DFT results

* Mg2Pt [I4/mcm], (101) surface, 18.9 Å film: r2SCAN mean NN distance 2.669 Å, film thickness (nucleus to nucleus) 17.34 Å, closest atom–atom distance 2.579 Å